With r²SCAN, we obtain for Zr6IrZn intermetallic (R-3, rhombohedral) a plasma frequency ω_p of 3.20 eV, a root mean square (RMS) electron velocity on the Fermi surface of 2.75 ×10⁵ m/s, a ρ_0 × λ of 14.7 ×10⁻¹⁶ Ω m², a lowest plasma frequency ω_p of 3.17 eV, a maximum plasma energy ħω_p of 3.25 eV and a ρλ along the most favorable axis of 14.3 ×10⁻¹⁶ Ω m². Calculations on Ti3VRu4 intermetallic (Pmmm, orthorhombic) with r²SCAN yield a plasma frequency ω_p of 3.43 eV, a root mean square (RMS) electron velocity on the Fermi surface of 4.31 ×10⁵ m/s, a ρ_0 × λ of 22.8 ×10⁻¹⁶ Ω m², a lowest plasma frequency ω_p of 3.17 eV, a maximum plasma energy ħω_p of 3.87 eV and a ρλ along the most favorable axis of 15.8 ×10⁻¹⁶ Ω m². With r²SCAN, we obtain for ScCuZn intermetallic (P-6m2, hexagonal) a plasma frequency ω_p of 4.68 eV, a root mean square (RMS) electron velocity on the Fermi surface of 4.90 ×10⁵ m/s, a ρ_0 × λ of 12.0 ×10⁻¹⁶ Ω m², a lowest plasma frequency ω_p of 4.25 eV, a maximum plasma energy ħω_p of 5.43 eV and a ρλ along the most favorable axis of 8.91 ×10⁻¹⁶ Ω m². With r²SCAN, we obtain for half-Heusler MgPtSb a plasma frequency ω_p of 6.35 eV, a root mean square (RMS) electron velocity on the Fermi surface of 8.94 ×10⁵ m/s and a ρ_0 × λ of 11.4 ×10⁻¹⁶ Ω m². Calculations on CeRuAsO (P4/nmm, tetragonal) with r²SCAN yield a plasma frequency ω_p of 1.83 eV, a root mean square (RMS) electron velocity on the Fermi surface of 1.78 ×10⁵ m/s, a ρ_0 × λ of 41.1 ×10⁻¹⁶ Ω m², a lowest plasma frequency ω_p of 0.56 eV, a maximum plasma energy ħω_p of 2.20 eV and a ρλ along the most favorable axis of 30.5 ×10⁻¹⁶ Ω m². With r²SCAN, we obtain for the palladium arsenide Pd13As2 (P-1, triclinic) a plasma frequency ω_p of 3.41 eV, a root mean square (RMS) electron velocity on the Fermi surface of 3.44 ×10⁵ m/s, a ρ_0 × λ of 15.9 ×10⁻¹⁶ Ω m², a lowest plasma frequency ω_p of 3.30 eV, a maximum plasma energy ħω_p of 3.61 eV and a ρλ along the most favorable axis of 14.4 ×10⁻¹⁶ Ω m². With r²SCAN, we obtain for MgAg2ZnGa intermetallic (P3m1, trigonal) a plasma frequency ω_p of 6.56 eV, a root mean square (RMS) electron velocity on the Fermi surface of 11.0 ×10⁵ m/s, a ρ_0 × λ of 12.9 ×10⁻¹⁶ Ω m², a lowest plasma frequency ω_p of 6.51 eV, a maximum plasma energy ħω_p of 6.66 eV and a ρλ along the most favorable axis of 12.2 ×10⁻¹⁶ Ω m². With r²SCAN, we obtain for CaCo3Ga2 intermetallic (P6/mmm, hexagonal) a plasma frequency ω_p of 3.54 eV, a root mean square (RMS) electron velocity on the Fermi surface of 4.04 ×10⁵ m/s, a ρ_0 × λ of 17.0 ×10⁻¹⁶ Ω m², a lowest plasma frequency ω_p of 3.03 eV, a maximum plasma energy ħω_p of 4.38 eV and a ρλ along the most favorable axis of 12.3 ×10⁻¹⁶ Ω m². With r²SCAN, we obtain for Y3Ni3Ga8 intermetallic (C2/m, monoclinic) a plasma frequency ω_p of 3.22 eV, a root mean square (RMS) electron velocity on the Fermi surface of 4.22 ×10⁵ m/s, a ρ_0 × λ of 21.6 ×10⁻¹⁶ Ω m², a lowest plasma frequency ω_p of 2.41 eV, a maximum plasma energy ħω_p of 4.23 eV and a ρλ along the most favorable axis of 12.9 ×10⁻¹⁶ Ω m². With r²SCAN, we obtain for CaMgGa2 intermetallic (Pnma, orthorhombic) a plasma frequency ω_p of 3.36 eV, a root mean square (RMS) electron velocity on the Fermi surface of 5.05 ×10⁵ m/s, a ρ_0 × λ of 23.8 ×10⁻¹⁶ Ω m², a lowest plasma frequency ω_p of 2.86 eV, a maximum plasma energy ħω_p of 3.81 eV and a ρλ along the most favorable axis of 18.2 ×10⁻¹⁶ Ω m². Calculations on WNiPd intermetallic (Cmcm, orthorhombic) with r²SCAN yield a plasma frequency ω_p of 5.49 eV, a root mean square (RMS) electron velocity on the Fermi surface of 5.08 ×10⁵ m/s, a ρ_0 × λ of 8.93 ×10⁻¹⁶ Ω m², a lowest plasma frequency ω_p of 3.67 eV, a maximum plasma energy ħω_p of 7.43 eV and a ρλ along the most favorable axis of 5.39 ×10⁻¹⁶ Ω m². Calculations on MgZn4Al2 intermetallic (I4/mmm, tetragonal) with r²SCAN yield a plasma frequency ω_p of 7.67 eV, a root mean square (RMS) electron velocity on the Fermi surface of 11.6 ×10⁵ m/s, a ρ_0 × λ of 10.3 ×10⁻¹⁶ Ω m², a lowest plasma frequency ω_p of 7.50 eV, a maximum plasma energy ħω_p of 7.76 eV and a ρλ along the most favorable axis of 10.3 ×10⁻¹⁶ Ω m². Calculations on Ca2RuGa3 intermetallic (P63/mmc, hexagonal) with r²SCAN yield a plasma frequency ω_p of 3.13 eV, a root mean square (RMS) electron velocity on the Fermi surface of 3.63 ×10⁵ m/s, a ρ_0 × λ of 19.5 ×10⁻¹⁶ Ω m², a lowest plasma frequency ω_p of 3.05 eV, a maximum plasma energy ħω_p of 3.28 eV and a ρλ along the most favorable axis of 15.5 ×10⁻¹⁶ Ω m². Calculations on the lanthanum silver arsenide La2AgAs (Cmcm, orthorhombic) with r2SCAN+rVV10 yield a plasma frequency ω_p of 2.38 eV, a root mean square (RMS) electron velocity on the Fermi surface of 3.63 ×10⁵ m/s, a ρ_0 × λ of 33.9 ×10⁻¹⁶ Ω m², a lowest plasma frequency ω_p of 1.44 eV, a maximum plasma energy ħω_p of 3.09 eV and a ρλ along the most favorable axis of 20.4 ×10⁻¹⁶ Ω m². Calculations on ordered YTe0.25Se0.75 (P63/mmc, hexagonal) with r2SCAN+rVV10 yield a plasma frequency ω_p of 2.70 eV, a root mean square (RMS) electron velocity on the Fermi surface of 4.28 ×10⁵ m/s, a ρ_0 × λ of 31.5 ×10⁻¹⁶ Ω m², a lowest plasma frequency ω_p of 2.01 eV, a maximum plasma energy ħω_p of 2.99 eV and a ρλ along the most favorable axis of 26.8 ×10⁻¹⁶ Ω m². With r²SCAN, we obtain for Ca5AuZn2 intermetallic (I4/mcm, tetragonal) a plasma frequency ω_p of 2.70 eV, a root mean square (RMS) electron velocity on the Fermi surface of 3.10 ×10⁵ m/s, a ρ_0 × λ of 23.3 ×10⁻¹⁶ Ω m², a lowest plasma frequency ω_p of 2.35 eV, a maximum plasma energy ħω_p of 2.85 eV and a ρλ along the most favorable axis of 21.8 ×10⁻¹⁶ Ω m².